{"compound": "monoclinic Au7 Bi2 Ga2 Mg1", "space_group": "C2/m, #12", "method": "DFT (r2SCAN)", "plasma energy ħω_p [eV]": 5.75, "rms Fermi velocity ⟨v_F²⟩^(1/2) [×10⁵ m/s]": 8.38, "bulk resistivity × electron mean free path [×10⁻¹⁶ Ω m²]": 13.4, "lowest plasma frequency ωp [eV]": 3.88, "largest principal plasma frequency [eV]": 6.59, "ρλ product along the best axis [×10⁻¹⁶ Ω m²]": 10.7}
{"compound": "monoclinic As1 Co1 Sb1", "space_group": "P21/c, #14", "method": "DFT (r2SCAN)", "pressure coefficient of the band gap dE_g/dP [meV/GPa]": 6.1, "calculated band-gap deformation potential dE_g/d ln V [eV]": -0.75, "calculated volume deformation potential of the minimum direct band gap [eV]": -0.03, "inverse volume compressibility [GPa]": 123}
{"compound": "monoclinic Cl1 Fe1 Li1 O4 Se1", "space_group": "P21/m, #11", "method": "r2SCAN+U", "principal EFG component Vzz at the Li site [×10²¹ V/m²]": -0.088, "Li quadrupolar asymmetry parameter ηQ": 0.57, "absolute value of the nuclear quadrupole coupling constant of lithium [MHz]": 0.085, "highest-frequency Li NQR line [MHz]": 0.045, "principal EFG component Vzz at the Fe site [×10²¹ V/m²]": 17.5, "Fe quadrupolar asymmetry parameter ηQ": 0.24}
{"compound": "K2BeH4", "space_group": "Pnma", "method": "DFT (r2SCAN)", "energy separation between the two highest valence bands [eV]": 0.00}
{"compound": "cubic Li2 Mg1 Si1", "space_group": "P-43m, #215", "method": "DFT (r2SCAN)", "C11 [GPa]": 79.6, "C12 [GPa]": 30.6, "C44 [GPa]": 61.5}
{"compound": "Pt4CuZn5", "space_group": "P4/mmm", "method": "DFT (r2SCAN)", "reflectivity for light of wavelength 450 nm [%]": 52, "reflectivity for light of wavelength 550 nm [%]": 62, "reflectivity for light of wavelength 633 nm [%]": 66, "reflectivity for light of wavelength 650 nm [%]": 67}
{"compound": "monoclinic monopotassium oxalate", "space_group": "P21/c, #14", "method": "r2SCAN+rVV10", "conduction-band effective mass [m_0]": 2.20}
{"compound": "monoclinic Ir1 Pd1 Sr6", "space_group": "C2/m, #12", "method": "r2SCAN+rVV10", "spectral extent of optical hyperbolicity [eV]": 0.00, "average interband dielectric loss factor ε″ over the 800–2500 nm band": 27}
{"compound": "monoclinic F9 K5 O4 U2", "space_group": "C2/c, #15", "method": "DFT (r2SCAN)", "B0 [GPa]": 37}
{"compound": "triclinic Cr2 Cs2 N2 O15 U1", "space_group": "P-1, #2", "method": "DFT (r2SCAN)", "cell volume per atom [Å^3/atom]": 17}
{"compound": "NiRhPtSn", "space_group": "F-43m", "method": "DFT (r2SCAN)", "Ni 3d PDOS at EF (states/eV/Ni atom)": 1.61, "Rh 4d PDOS at EF (states/eV/Rh atom)": 0.78, "Pt 5d PDOS at EF (states/eV/Pt atom)": 0.36, "Sn 5s PDOS at EF (states/eV/Sn atom)": 0.016, "Sn 5p PDOS at EF (states/eV/Sn atom)": 0.25}
{"compound": "tetragonal Fe2 Ti3 V1", "space_group": "P4/mmm, #123", "method": "DFT (r2SCAN)", "minimum Ti–Fe interatomic distance [Å]": 2.56, "minimum Ti–V interatomic distance [Å]": 2.71}